{"compound": "Cd2BaCs2Se4", "space_group": "No. 12", "system": "at the lattice parameters of Cs2BaCd2Te4", "method": "HSE06", "calculated minimum direct energy gap [eV]": 2.292}
{"compound": "ZnSb2SeSCl2", "space_group": "No. 8", "method": "HSE06", "calculated minimum direct energy gap [eV]": 2.033, "hole conductivity effective mass (directional harmonic mean) [m₀]": 0.773, "median optical excitation energy [eV]": 4.882}
{"compound": "HgMgGe2P4", "space_group": "No. 82", "method": "HSEsol", "calculated minimum direct energy gap [eV]": 1.732}
{"compound": "Cs3TaO4", "space_group": "I-42m", "method": "MN15-L", "calculated minimum direct energy gap [eV]": 2.506}
{"compound": "CFN", "space_group": "No. 44", "system": "pressurized to 3 GPa", "method": "B1WC", "calculated minimum direct energy gap [eV]": 7.479}
{"compound": "C27H22N2O", "space_group": "No. 2", "system": "pressurized to 2 GPa", "method": "non-SCC DFTB+LJ (tight binding)", "calculated minimum direct energy gap [eV]": 2.428}
{"compound": "carbon monoxide", "space_group": "No. 62", "method": "HSE06+D3", "calculated minimum direct energy gap [eV]": 7.747}
{"compound": "Fe4TiSi3", "space_group": "P4/mmm", "method": "HSE06", "calculated minimum direct energy gap [eV]": 1.101}